Calculated properties

Task: estimate the r²SCAN with HSE06 band edges result for interstitial O in Ruddlesden-Popper Ba2ZrO4 (I4/mmm) (in the growth that favours it most) (remark: further charges may be stable).
Answer: formation energy with the Fermi level at midgap 1.34 eV

Q: What does r²SCAN+rVV10 with HSE06 band edges give for substitutional aluminum on the beryllium site in Zn3BeTe4 (I-42m)?
A: The trap level Et − Ev (+/−) is 2.23 eV and the trap depth Ec − Et (+/−) is 0.55 eV.

Task: estimate the r²SCAN+rVV10 result for CdZnSe2 (100) (Pmn2_1) (CdZnSe2 termination above CdZnSe2).
Answer: out-of-plane displacement of outer cadmium atoms (positive away from the slab centre) -0.37 Å and out-of-plane displacement of outer zinc atoms (positive away from the slab centre) -0.60 Å

Task: estimate the r2SCAN result for Si at infinite dilution in V2GaC (P6_3/mmc) (remark: it replaces Ga).
Answer: enthalpy of dissolution per solute atom at saturation 0.22 eV and misfit volume ΔV -2.6 Å³ per solute atom

Q: What does DD-RSH-CAM give for a vacant tellurium site in hexagonal molybdenum(IV) telluride?
A: The FWHM at 300 K of the luminescence from electron capture by a centre of charge 0 is 0.20 eV.

Q: What does PBE0 give for substitutional carbon on the oxygen site in hexagonal lanthanum(III) oxide (P-3m1) (remark: the host may rearrange around C_O(+4))?
A: The metastable trap level Et − Ev (4+/3+) is 3.59 eV.

Q: What does r²SCAN+rVV10 give for InSbS3 (101) (Pnma) (Sb termination above S and S)?
A: The surface energy per unit area is 0.42 J m-2.

Task: estimate the r2SCAN result for ThCr2Si2-type BaRh2As2 (101) (I4/mmm) (As termination above Rh).
Answer: workfunction 4.04 eV

Q: What does HSE06 give for BaZn2O3 (001) (Immm) (BaO termination above Zn, from the bulk band edges)?
A: The electron affinity is 0.53 eV.

Task: estimate the r²SCAN+rVV10 result for Ba2RuIrSi2 (P-4m2).
Answer: net magnetic moment μ 0.11 μ_B/atom

Q: What does r²SCAN with HSE06 band edges give for a vacant oxygen site in NaRhZrO4 (Imma) (site 8h at 0 0.05 0.25, in the growth that favours it most) (remark: further charges may be stable)?
A: The defect formation energy ΔHD,q (q = +1, EF = EV) is 2.15 eV, the defect formation energy ΔHD,q (q = 0, EF = EV) is 2.02 eV, the defect formation energy ΔHD,q (q = -1, EF = EV) is 3.84 eV and the defect formation energy ΔHD,q (q = -2, EF = EV) is 6.27 eV.

Task: estimate the HSE06 result for delafossite SmCuO2 (01-15) (half a layer of Cu termination above SmO2, from the bulk band edges) (remark: 4f levels left out).
Answer: ionization energy 5.14 eV

Task: estimate the HSE06 result for ZrSnF6 (011) (P2/c) (F termination above F and ZrF, from the bulk band edges).
Answer: electron affinity 2.98 eV

Q: What does r²SCAN+rVV10 give for C4H8CuN4O8 (110) (C2/c) (2 H termination above O, from the bulk band edges)?
A: The electron affinity is 4.39 eV.

Q: What does r2SCAN give for a self-trapped electron in ZnSiAsP (I212121) (remark: no self-trapped carrier was found)?
A: The trapping energy E_trap is 0.00 eV.

Task: estimate the r²SCAN+rVV10 with HSE06 band edges result for Cd vacancy in CdAlSbTe (R3m) (in the growth that favours it most) (remark: further charges may be stable).
Answer: defect formation energy ΔHD,q (q = -1, EF = EV) 1.91 eV and defect formation energy ΔHD,q (q = -2, EF = EV) 2.71 eV